Computed values

formula & symmetry & case & theory & remark & result & observed \\
\hline
Ag$_3$As & Pmm2, No. 25 & - & rSCAN & doubtful & average v$_F$ 8.120 10⁵ m/s & - \\
InSe & P6$_3$/mmc, No. 194 & - & PBE & doubtful & average v$_F$ 6.714 10⁵ m/s & - \\
SnCu$_2$Ag & P3m1, No. 156 & - & PBEsol & - & average v$_F$ 9.709 10⁵ m/s & - \\
ScBN2 & P4/mmm & - & PBE & - & average v$_F$ 4.546 10⁵ m/s; Voigt–Reuss–Hill shear modulus 124.1 GPa; Young's modulus (Voigt–Reuss–Hill average) 308.6 GPa; C$_{11}$ 434.3 GPa; C$_{12}$ 39.59 GPa; C$_{13}$ 132.0 GPa & - \\
simple cubic Sn & - & at 0.5 GPa & RPBE & doubtful & average v$_F$ 13.00 10⁵ m/s & - \\
AlSb & P4/mmm, No. 123 & on the lattice of GaSb & LDA & doubtful & average v$_F$ 9.677 10⁵ m/s & - \\
TiVSi$_2$ & Cmmm, No. 65 & - & LDA & doubtful & average v$_F$ 3.206 10⁵ m/s & - \\
Ni3Al & Fm-3m & - & PBEsol & - & average v$_F$ 2.958 10⁵ m/s & - \\
ordered In$_{0.5}$Ga$_{0.5}$Te & P4/mmm, No. 123 & - & PBEsol+D3(BJ) & doubtful & average v$_F$ 8.362 10⁵ m/s & - \\
hcp Mg & P63/mmc & at 3 GPa & PW91 & - & average v$_F$ 9.892 10⁵ m/s & - \\
NiS & Fm-3m, No. 225 & -1% biaxial strain in the (001) plane & WC & - & average v$_F$ 7.099 10⁵ m/s & - \\
Al$_3$Co & Pm-3m, No. 221 & -3% uniaxial strain along [111] & r²SCAN & doubtful & average v$_F$ 5.812 10⁵ m/s & - \\
SnNiCoSi & P4mm, No. 99 & -1.5% biaxial strain in the (001) plane, other dimensions held & PBE & - & average v$_F$ 3.223 10⁵ m/s & - \\
WTiN$_2$ & P-6m2, No. 187 & +1% biaxial strain in the (0001) plane & PBE & - & average v$_F$ 2.452 10⁵ m/s; total energy per atom referenced to zero strain 4.310 meV/atom; mean in-plane stress (negative in compression) 6.764 GPa & - \\
3C-Ag & - & - & r²SCAN & - & average v$_F$ 14.66 10⁵ m/s; Voigt–Reuss–Hill shear modulus 30.50 GPa; Young's modulus (Voigt–Reuss–Hill average) 83.41 GPa; C$_{11}$ 126.6 GPa; C$_{12}$ 94.23 GPa; C$_{44}$ 46.52 GPa & shear modulus 28 GPa (approximate), Young's modulus 81 GPa, C11 122 GPa (cubic, single crystal, 298 K, adiabatic), C12 93 GPa (cubic, single crystal, 298 K, adiabatic), C44 46.1 GPa (A1, single crystal, 298 K, adiabatic) \\
nickeline (NiAs) & P6$_3$/mmc, No. 194 & - & LDA & doubtful & average v$_F$ 5.535 10⁵ m/s & - \\
rock salt AgF & - & -2.4% uniaxial strain along [001] & TPSS & - & average v$_F$ 2.296 10⁵ m/s & - \\
SnPdIn$_2$ & P3m1, No. 156 & - & PBE & doubtful & average v$_F$ 7.650 10⁵ m/s & - \\
AlMg & Fd-3m, No. 227 & - & rev-vdW-DF2 & - & average v$_F$ 10.13 10⁵ m/s & - \\
hcp Sr & P63/mmc & - & PBEsol & doubtful & average v$_F$ 2.342 10⁵ m/s & - \\
rock salt SnAs & Fm-3m, No. 225 & - & PW91 & - & average v$_F$ 13.81 10⁵ m/s & - \\
InBi & Pmmn & -3% biaxial strain in the (001) plane & WC & doubtful & average v$_F$ 9.317 10⁵ m/s & - \\
BiBe$_2$Cl & P3m1, No. 156 & - & RPBE+D3 & doubtful & average v$_F$ 3.741 10⁵ m/s & - \\
CuAgCo & Imm2, No. 44 & at 6 GPa & r²SCAN & - & average v$_F$ 4.127 10⁵ m/s; spin polarization near the Fermi level -55.03 %; largest local spin magnetic moment μ$_{spin}$ 1.795 μB & - \\